At the r²SCAN level, Al16Fe3Pu4 [P4/mmm] shows a net magnetic moment μ of 0.1 μ_B/atom.